We ran DFT (LDA) on YAgSe2 (P-3m1) and found that its calculated smallest direct gap is 1.032 eV.
When AlB2N2P (I-4m2) is calculated with DFT-HSE06, the calculated smallest direct gap is 2.330 eV.